LAK + Boltzmann transport gives Al-terminated CsCl-type NiAl(100) with 3.8 O atoms per nm², deposited at random and annealed (mean of 2 samples, 131 Å² surface cell) (remark: the same calculation in r2SCAN missed its lab check on pure metals) a complement of the specularity parameter, 1 - p (0 for specular scattering) of 0.782 and an excess resistivity × film thickness per surface, thick-film limit of 8.82 μΩ cm nm.

transition-state theory on PBEsol with r2SCAN+rVV10's prefactor gives one adsorbed Ti atom on an Cu(100) substrate (remark: the same calculation in r2SCAN+rVV10 missed its lab check on barriers; the prefactor is assumed, and may be tenfold off) a rate per path of the adatom exchange mechanism with a surface-layer atom at 25 °C of 0.35 s⁻¹, a rate per path of the adatom exchange mechanism with a surface-layer atom at 100 °C of 140 s⁻¹, a rate per path of the adatom exchange mechanism with a surface-layer atom at 250 °C of 140000 s⁻¹ and a rate per path of the adatom exchange mechanism with a surface-layer atom at 400 °C of 6.1e+06 s⁻¹.